{"formula": "reaction 2 [Al(CH3)2Cl]2(g) + NiCl2(g) → NiAl(s) + 3 Al(CH3)Cl2(g) + 5 CH3(g)", "xc": "RPBE//rev-vdW-DF2", "remark": "this method missed its lab check, putting depositions too far uphill", "reaction free energy with each gas at 1 bar (200 °C) [eV]": 2.15}